A (100)-oriented surface of PbB2Se4 in I422 (14.8 Å thick film) was studied in PBEsol, where its ionization energy equals 5.50 eV.
Within r²SCAN, a (100)-oriented surface of ordered Si0.5Sn0.5 in C2 (hydrogen-terminated film, 8.5 Å thick) is found to have an ionization energy of 5.11 eV.
Within MS1, a (100)-oriented surface of RbHS in Cmcm (4.9 Å thick film) is found to have an ionization energy of 4.74 eV.
Within AM05, a (11-20)-oriented surface of ordered Mg0.25Cd0.75S0.5Se0.5 in R3m (4.2 Å thick film) is found to have an ionization energy of 5.91 eV.
Within PBEsol+D3(BJ), a (010)-oriented surface of TlCsTeSe2 in C2/m (5.4 Å thick film) is found to have an ionization energy of 3.76 eV.
The (001) surface of ScBiO4 in P2/c (10.6 Å film) was studied in PBEsol, where its ionization energy equals 6.96 eV.
The (100) surface of Cs2SnCl3Br in I4mm (13.7 Å film) was studied in r²SCAN, where its ionization energy equals 4.54 eV.
Within HISS+SOC, a (11-20)-oriented surface of SnSrTeO6 in P312 (8.0 Å thick film) is found to have an ionization energy of 8.58 eV.
Within vdW-DF, a (110)-oriented surface of TaKO3 in C2/c (7.8 Å thick film) is found to have an ionization energy of 4.93 eV.
Within PBEsol, a (110)-cut slab of MnSc2Mg2S6 (roughly 10 angstroms thick, using the ordered phase's crystallographic axes, outermost sulfur atoms replaced by tellurium) is found to have an ionization energy of 5.04 eV.
A (101)-oriented surface of ordered In0.5Ga0.5Te in I4/mcm (7.8 Å thick film) was studied in r²SCAN, where its ionization energy equals 4.39 eV.
Within PBEsol, a (100)-oriented surface of Ag2SrTe2 in I4/mmm (8.4 Å thick film) is found to have an ionization energy of 3.88 eV.